Computed values

Calculations on wurtzite beryllium telluride [P63mc, #186] (under biaxial strain of -2.4% in the (0001) plane) with GW (G0W0 from LDA) yield a calculated lowest direct band-gap energy E_dir of 4.042 eV. Experimentally, unstrained BeTe (F-43m) has a smallest direct gap of 4.2 eV. With GGA-PBE, we obtain for lithium aluminum selenide (LiAlSe2) [R3m, #160] an effective mass of electrons of 0.18 m_e. Calculations on Hg8S4Te3Se [P3m1, #156] with PET-OMat-S (machine-learned potential) (remark: without LO-TO splitting) yield a top zone-centre optical mode of 230 cm-1. Calculations on YSc2AlN4 [Cccm] with GGA-PBEsol (remark: doubtful) yield an effective mass of electrons of 0.20 m_e. Calculations on Mg5S4Se [I-4m2, #119] with PBE0 yield a calculated bandgap of 4.69 eV. Calculations on TlGaPAs [Pmm2, #25] (under biaxial strain of -0.75% in the (001) plane) with GGA-PBEsol yield an energy relative to the unstrained structure of 0.851 meV/atom and an average in-plane stress (tensile positive) of -0.692 GPa. With DFT-LDA, we obtain for CuGeAlAs2 [Pmmm, #47] (remark: doubtful) a Fermi-level density of states of 0.423 states/eV per atom. With SevenNet-l3i5 (machine-learned potential), we obtain for cubic bismuth fluoride a formation energy from the elements of -2.23 eV per atom. Experiment gives BiF3 (Fm-3m) a formation enthalpy of -904 kJ/mol (cubic).